First-principles data

DFT-r2SCAN predicts that triclinic Ba$_{5}$La$_{19}$Bi$_{3}$S$_{29}$ [P1, No. 1] has a volume of 26.2 Å³ per atom.

r²SCANh predicts that tetragonal Cu$_{2}$BeSiTe$_{4}$ [I$\bar{4}$, No. 82] has a volume of 25.0 Å³ per atom.

DFT-r2SCAN gives tetragonal MgZr$_{4}$C$_{5}$ [I4/m, No. 87] a volume of 13.0 Å³ per atom.

DFT-r2SCAN gives tetragonal Zr$_{4}$RhN$_{2}$ [I4/mmm, No. 139] a volume of 15.3 Å³ per atom.